DFT results

formula	space group	theory	transverse acoustic velocity vT in polycrystalline form [km s⁻¹]	Debye temperature from elastic constants [K]
Ba2Cu2Cr2TeS5	Pm	SevenNet-0 (machine-learned potential)	2.124	251.1